- Sc2GeTe (P3m1), P3m1 order with 38% unlike pairs: r2SCAN DOS near EF (about ±0.4 eV) 0.356 states/eV per atom, energy per atom referenced to the P63/mmc atomic arrangement 133.7 meV/atom
- Ag2BiGaSe4 (P1), P1 order: r2SCAN DOS near EF (about ±0.4 eV) 0.134 states/eV per atom, energy per atom referenced to the C2/m atomic arrangement -2.403 meV/atom